bare Ru(0001), reaction Ru(tmm)(CO)3 → Ru(tmm)(CO)3* (between the inhibitors; Ru(tmm)(CO)3 = tricarbonyl(trimethylenemethane)ruthenium) at a full inhibitor layer of ethanol (bound by EtOH → C2H5O* + ½ H2; 5.7 per nm²), less one molecule per cell,, 1.57 nm² cell, gas at 10 Pa by transition-state theory on rev-vdW-DF2//r2SCAN+rVV10 (remark: not checked against measurements; from a constrained structure, not a true saddle; the inhibitors move aside, over an unknown barrier; the top may be a constrained point on the way into the layer; with estimated vibrations) => log10 of the rate constant of the reaction from the adsorbed state in s⁻¹ (250 °C) 5.0